Simulation summary

Crystal  Case  Theory  Result
antipolar Pbca-ZrO2 with 6.25% of the host cations replaced by gallium and 6.25% by tantalum  stress-free, Zr28Ga2Ta2O64 SQS supercell, one configuration  r²SCAN+rVV10  Bader charge of Ga (average) 2.02 e; Bader charge of Zr (average) 2.69 e; Bader charge of Ta (average) 3.04 e; Bader charge of O (average) -1.33 e
zinc blende GaN with Ca on 33.3% of the cation sites and Ta on 16.7% of the cation sites  stress-free, one quasi-random Ga24Ca16Ta8N48 cell  r²SCAN+rVV10  Bader charge of Ga (average) 1.59 e; Bader charge of Ta (average) 2.41 e; Bader charge of Ca (average) 1.45 e; Bader charge of N (average) -1.68 e
wurtzite GaN co-doped with Mg (33.3% of cation sites) and Nb (16.7% of cation sites)  stress-free, Ga24Mg16Nb8N48 SQS supercell, one configuration  r²SCAN+rVV10  Bader charge of Ga (average) 1.64 e; Bader charge of Nb (average) 2.35 e; Bader charge of Mg (average) 1.70 e; Bader charge of N (average) -1.78 e
Hf0.5Zr0.5O2 + 6.25 at.% Ga (cation basis), orthorhombic Pbca, antipolar, with 1.56% of O sites empty to balance the dopant charge  coherent with the (111) plane of the polar phase at +1% biaxial strain, in its own most stable orientation, one SQS supercell (Hf15Zr15Ga2O63)  r²SCAN+rVV10  Bader charge of Ga (average) 2.00 e; Bader charge of Hf (average) 2.73 e; Bader charge of Zr (average) 2.68 e; Bader charge of O (average) -1.35 e
layered hexagonal phase of GaN with a scandium cation fraction of 33.3%, constrained to stay flat  in-plane lattice fixed to that of wurtzite (0001) at -1% biaxial strain, one Ga32Sc16N48 special quasirandom structure  r²SCAN+rVV10  Bader charge of Ga (average) 1.68 e; Bader charge of Sc (average) 1.87 e; Bader charge of N (average) -1.74 e
zinc blende GaN with Ca on 8.33% of the cation sites and Ta on 4.17% of the cation sites  stress-free, one quasi-random Ga42Ca4Ta2N48 cell  r²SCAN+rVV10  Bader charge of Ga (average) 1.64 e; Bader charge of Ta (average) 2.49 e; Bader charge of Ca (average) 1.44 e; Bader charge of N (average) -1.66 e
wz-Ga0.75Sc0.25N with a cation-site Al concentration of 25%  stress-free, Ga24Sc12Al12N48 SQS supercell, one configuration  r²SCAN+rVV10  Bader charge of Ga (average) 1.64 e; Bader charge of Al (average) 2.49 e; Bader charge of Sc (average) 1.89 e; Bader charge of N (average) -1.92 e
wurtzite GaN co-doped with Ca (8.33% of cation sites) and Ge (8.33% of cation sites)  stress-free, Ga40Ca4Ge4N48 SQS supercell, one configuration  r²SCAN+rVV10  Bader charge of Ga (average) 1.65 e; Bader charge of Ca (average) 1.45 e; Bader charge of Ge (average) 2.05 e; Bader charge of N (average) -1.67 e
wurtzite GaN co-doped with Ca (25% of cation sites) and Ta (12.5% of cation sites)  stress-free, Ga30Ca12Ta6N48 SQS supercell, one configuration  r²SCAN+rVV10  Bader charge of Ga (average) 1.62 e; Bader charge of Ta (average) 2.47 e; Bader charge of Ca (average) 1.45 e; Bader charge of N (average) -1.68 e
ZB GaN containing 12.5% strontium and 12.5% titanium (cation basis)  stress-free, Ga36Sr6Ti6N48 SQS supercell, one configuration  r²SCAN+rVV10  Bader charge of Ga (average) 1.62 e; Bader charge of Ti (average) 2.01 e; Bader charge of Sr (average) 1.44 e; Bader charge of N (average) -1.65 e
wurtzite GaN co-doped with Ca (25% of cation sites) and Sn (25% of cation sites)  stress-free, Ga24Ca12Sn12N48 SQS supercell, one configuration  r²SCAN+rVV10  Bader charge of Ga (average) 1.63 e; Bader charge of Ca (average) 1.46 e; Bader charge of Sn (average) 1.96 e; Bader charge of N (average) -1.67 e
NaCl-type GaN with 6.25% Zn and 2.08% Mo substitution on the cation sublattice  stress-free, Ga44Zn3MoN48 SQS supercell, one configuration  r²SCAN+rVV10  Bader charge of Ga (average) 1.76 e; Bader charge of Zn (average) 1.22 e; Bader charge of Mo (average) 2.33 e; Bader charge of N (average) -1.74 e
wurtzite GaN alloyed with Sc at 16.7% of cation sites, with Sc filling contiguous (0001) planes in turn  fully relaxed Ga40Sc8N48 supercell  r²SCAN+rVV10  Bader charge of Ga (average) 1.66 e; Bader charge of Sc (average) 1.87 e; Bader charge of N (average) -1.69 e
ZB GaN containing 25% magnesium and 25% hafnium (cation basis)  stress-free, Ga24Mg12Hf12N48 SQS supercell, one configuration  r²SCAN+rVV10  Bader charge of Ga (average) 1.61 e; Bader charge of Hf (average) 2.29 e; Bader charge of Mg (average) 1.69 e; Bader charge of N (average) -1.80 e
zinc blende GaN with In on 4.17% of the cation sites  stress-free, one quasi-random Ga46In2N48 cell  r²SCAN+rVV10  Bader charge of Ga (average) 1.65 e; Bader charge of In (average) 1.56 e; Bader charge of N (average) -1.65 e
hexagonal GaN (layered, basal planes fixed flat) with 18.8% Zn cation-site occupancy and a compensating N-site vacancy fraction of 6.25%  stress-free, Ga39Zn9N45 SQS supercell, one configuration  r²SCAN+rVV10  Bader charge of Ga (average) 1.68 e; Bader charge of Zn (average) 1.09 e; Bader charge of N (average) -1.68 e